At the optPBE-vdW level, D88 pentatitanium trisilicide shows an electronic DOS in a window of about ±0.4 eV centered on the Fermi energy of 0.728 states/eV per atom.

At the r²SCAN+SOC level, a neutral vacancy on the Au sublattice (site 1 of 3) in Sn3AgAu4Sr2 [P-4m2] (supercell of 30 atoms) shows an electronic DOS in a window of about ±0.4 eV centered on the Fermi energy of 0.383 states/eV per atom.

According to WC, a neutral Sn interstitial in Mg4GaSn3 [P4/mmm] (32-atom cell) (remark: doubtful) has an electronic DOS in a window of about ±0.4 eV centered on the Fermi energy of 0.431 states/eV per atom.

According to DFT (PBEsol), a Ga atom occupying a Zn lattice site in ZnLa2N2 [I4/mmm] (substitution level 1/5) has an electronic DOS in a window of about ±0.4 eV centered on the Fermi energy of 0.276 states/eV per atom.

According to HSE12+SOC, a neutral vacancy on the Si sublattice in Nb2ScSi2 [P4/mbm] (supercell of 30 atoms) has an electronic DOS in a window of about ±0.4 eV centered on the Fermi energy of 0.391 states/eV per atom.

At the r²SCAN+rVV10 level, PdNi2Ag3In9 [P3m1] shows an electronic DOS in a window of about ±0.4 eV centered on the Fermi energy of 0.281 states/eV per atom.

At the r²SCAN+rVV10 level, Ni substituting for Al in Au5Ag5Al2 [C2/m] (1 in 6) shows an electronic DOS in a window of about ±0.4 eV centered on the Fermi energy of 0.290 states/eV per atom.

According to MS1, neutral antisite Mg on the Pd sublattice in Pd2PtY3Mg3 [P31m] (supercell of 54 atoms) has an electronic DOS in a window of about ±0.4 eV centered on the Fermi energy of 0.711 states/eV per atom.